| Compound | Space group | Functional | Result |
|---|---|---|---|
| Mg2SbN3 | Cm | HSE06 | calculated least direct gap 1.86 eV |
| Na3BO3 (sodium orthoborate) | P63/m | PBE | formation energy -1.93 eV/atom |
| LuSc2Hf6 | R3m | PBEsol | formation energy 0.03 eV/atom |
| C8H6O4S2 | P-1 | r2SCAN+D4 | density 1.72 g/cm³; energy above competing phases 179 meV/atom |